First-principles data

Calculations on the (100) facet of merwinite (Ca3MgSi2O8) (O (out of CaO2) termination above CaO (out of CaO2) and Si, from the bulk band edges) with r2SCAN meta-GGA yield an ionization potential of 7.60 eV. With HSE06 hybrid DFT, we obtain for the Hf-vacancy pair (Hf_Y–V_Y) in cubic Y2O3 (remark: the host may rearrange around Hf_Y–v_Y(+1)) a binding energy (positive if they attract) (Hf_Y(+1) + v_Y(0) → Hf_Y–v_Y(+1)) of 0.33 eV. With HSE06 hybrid DFT, we obtain for the (100) surface of C14H28CoN2O12 (P-1) (ending in H over C, from the bulk band edges) an electron affinity of 2.82 eV. With r2SCAN meta-GGA, we obtain for a neutral Ti monovacancy in tetragonal TiAl3 (I4/mmm, #139) (site 4e at 0 0 0.06, Ti-rich) a formation energy of 2.35 eV.